DFT results

[ωB97X-D3(BJ)] gaseous V(CF3)Cl3, name: trichloro(trifluoromethyl)vanadium: d(V–C) = 2.054 Å, smallest vanadium–chlorine internuclear separation (central atom to ligand) = 2.105 Å, center-to-ligand d_max(V–Cl) = 2.123 Å, min ∠C-V-Cl = 99 degrees, max. bond angle C-V-Cl = 103 degrees, smallest ∠(Cl–V–Cl) = 111 degrees
[ωB97X-D3(BJ)] gaseous VMe4⁻, triplet, anion of: tetramethylvanadium: vanadium–carbon distance (centre to ligand) = 2.114 Å, smallest ∠(C–V–C) = 109 degrees, widest C–V–C angle = 110 degrees
[ωB97X-D3(BJ)] the gas-phase ligand exchange VOCl3 + Al(CH3)3 → VO(CH3)Cl2 + Al(CH3)2Cl: length of the new vanadium–carbon bond in the first reaction product = 1.98 Å, MBO(V–C) for the new bond in the first product = 1.15, net atomic charge of V in the first product by Hirshfeld partitioning = 0.47 e, new Al–Cl bond length in the second product = 2.11 Å, Al–Cl Mayer bond order in the second product (new bond) = 1.14, Hirshfeld charge on Al in the second product = 0.58 e
[PBE0-D3(BJ)] gaseous [V(nPr)4]2 (remark: a ground state's spin is unsure): d(V-C), centre to ligand = 2.008 Å, intrinsic atomic orbital partial charge on the central vanadium = 1.29 e, net Bader charge on the V center = 1.70 e, central atom–central atom distance = 4.879 Å
[ωB97X-D3(BJ)] gaseous VCp2, name: bis(cyclopentadienyl)vanadium: vanadium–carbon distance (centre to ligand) = 2.270 Å, Cp(centroid)–V–Cp(centroid) angle = 180 degrees
[ωB97X-D3(BJ)] gaseous V(vinyl)Cl3⁻, triplet, anion of: trichloro(vinyl)vanadium: vanadium–carbon distance (centre to ligand) = 2.031 Å, vanadium–chlorine distance (centre to ligand) = 2.261 Å, min ∠C-V-Cl = 106 degrees, max. bond angle C-V-Cl = 108 degrees, smallest ∠(Cl–V–Cl) = 111 degrees, widest Cl–V–Cl angle = 112 degrees
[PBE0-D3(BJ)] gaseous VMeCl3: d(V-C), centre to ligand = 1.977 Å, r_min(V–Cl), centre to ligand = 2.130 Å, max. V-Cl bond length (central atom to ligand) = 2.141 Å, intrinsic atomic orbital partial charge on the central vanadium = 1.21 e, net Bader charge on the V center = 1.81 e